compound & space group & case & functional & remark & result & measured \\
\hline
intermetallic Ir3CuAl4 & P4/mmm, no. 123 & keeping the Co3CuAl4 lattice & SevenNet-0 (machine-learned potential) & - & lowest ω_opt(Γ) (< 0 if imaginary) 70.50 1/cm & - \\
CuGaSiSe4 & I-4, no. 82 & - & PET-OMAD-S (machine-learned potential) & without LO-TO splitting & maximum zone-center phonon frequency (no LO-TO splitting) 406 1/cm & - \\
magnesium yttrium lutetium oxide (MgYLu2O) & P4/mmm, no. 123 & keeping the MgYSc2O lattice & DFT (r2SCAN) & - & mean nearest-neighbour (NN) spacing 2.473 Å; Lu-site bond length averaged over the 2 nearest neighbours 2.260 Å & - \\
alpha-PbF2 & Pnma & - & hybrid DFT (HSE06) & doubtful: it includes the strain energy of another functional's geometry & ΔE vs. fluorite phase 21.83 meV per atom & - \\
In2Ga2S3Te & P3m1 & - & DFT (LDA) & - & G_VRH 18.12 GPa; Hill Young's modulus E_H 46.00 GPa; second-order elastic constant C11 87.93 GPa; second-order elastic constant C12 25.94 GPa; second-order elastic constant C13 14.19 GPa & - \\
YSc3C2Se2 & P3m1, no. 156 & keeping the YSc3C2S2 lattice & HISS & doubtful & theoretical direct gap E_g,dir 1.482 eV & - \\
Cs2SnCl5I & I4mm, no. 107 & - & PET-MAD-S 1.6+D3(BJ) (machine-learned potential) & - & G_VRH 7.41 GPa; Hill Young's modulus E_H 18.81 GPa; second-order elastic constant C11 23.88 GPa; second-order elastic constant C12 6.52 GPa; second-order elastic constant C13 10.71 GPa; second-order elastic constant C33 18.47 GPa & - \\
scandium indium aluminum carbide (Sc2InAlC) & P4/mmm, no. 123 & - & hybrid DFT (HSE06) & - & theoretical E_g 0.00 eV & - \\
Ba4SeTe3 & Pmmm, no. 47 & - & MACE-MPA-0 (machine-learned potential) & without LO-TO splitting & maximum zone-center phonon frequency (no LO-TO splitting) 116 1/cm & - \\
CuAu-I-type PtMn & - & +1.6% [001] uniaxial strain & DFT-PBEsol & doubtful: the run may have ended in a false, metastable or unconverged electronic or spin state & DOS near E_F (about ±0.4 eV) 0.636 states/eV per atom; highest phonon frequency at q = 0 for the cell used in the calculation 229.8 1/cm; maximum local spin moment 3.497 Bohr magnetons & unstrained PtMn (tetragonal, P4/mmm): ordered moment 4.3 μB (for Mn, 290 K) \\
titanium molybdenum aluminum carbide (TiMo4AlC2) & P-6m2, no. 187 & - & DFT (r2SCAN) & - & DOS near E_F (about ±0.2 eV) 0.540 states/eV per atom & - \\
sodium strontium thallium chloride (NaSr2TlCl6) & R3, no. 146 & - & DFT (r2SCAN) & - & mean atomic volume 31.6 Å³/atom & - \\